DFT results

Interstitial F next to interstitial H in bixbyite In2O3 in Ia-3 (charge +1, spin 1/2, about C1 symmetry, nucleus: In with 6 O at 2.08 to 2.27 Å, 2.27 Å from the atom with the most spin) was studied in HSE (remark: the defect's images may have set the spin's place), where its quadrupole coupling eQVzz/h of ¹¹⁵In equals 247 MHz, its field-gradient asymmetry η equals 0.34, its net spin on the atom (in its Voronoi cell) equals -0.010 electrons, its net s spin on the atom (in its PAW sphere) equals -0.007 electrons, its net p spin on the atom (in its PAW sphere) equals -0.008 electrons and its net d spin on the atom (in its PAW sphere) equals 0.002 electrons.